compound	space group	system	functional	remark	result	experiment
HfTiO4	Pmn21	-	PBE	-	computed energy band gap 3.53 eV	HfTiO4 (orthorhombic, Pbcn): optical gap 3.42 eV (nanostructure, nanocrystalline sputtered film, allowed indirect transition, optical transmission)
layered α-LiAlO$_2$	-	uniaxial strain ε = +1% along [0001]	PET-OMat-S (machine-learned potential)	without LO-TO splitting	ω$_{max}$(Γ) 698 cm^-1	-
Co$_3$Ni$_2$Si$_{10}$	I4/mmm, tetragonal	-	PBE	-	cell volume per atom 12.9 Å^3/atom	-
ordered Cd$_{0.5}$Hg$_{0.5}$I$_2$	P$\bar{4}$m2, tetragonal	-	r2SCANh	-	computed energy band gap 2.44 eV	-
ordered Cd$_{0.5}$Zn$_{0.5}$In$_2$O$_4$	F$\bar{4}$3m, cubic	-	PBE	-	cell length a 9.201 angstrom; crystal density 6.525 g/cm³; mean nearest-neighbour (NN) spacing 2.158 angstrom	-
AlB$_7$As$_8$	P$\bar{6}$m2, hexagonal	-	PBE+D3(BJ)	-	average electron effective mass 0.38 m_0	-
PbF$_2$	Fm$\bar{3}$m, cubic	2.5 GPa	PBEsol+SOC	-	average electron effective mass 0.73 m_0	-
Ga4As3P	P-43m	on the lattice of In4As3P	PBEsol	doubtful: the pseudopotential, basis or grid may have caused an error	lowest optical phonon frequency at Γ (imaginary shown as negative) 134.4 cm^-1	-
GeSi3O8	Immm	+1.5% biaxial strain in the (001) plane	PBE	-	computed smallest direct gap 3.555 eV	-
Sn$_3$Sb$_4$	P6$_3$/m, hexagonal	-	PET-MAD-S 1.6 (machine-learned potential)	-	cell volume per atom 39.4 Å^3/atom	-
Al4PAs3	Amm2	+3.6% shear strain between [001] and [010]	GFN1-xTB (tight binding)	without LO-TO splitting	ω$_{max}$(Γ) 398 cm^-1	-
CoInF5	Cmcm	-	PBE+U	-	net magnetic moment μ 0.00 μ_B/atom	-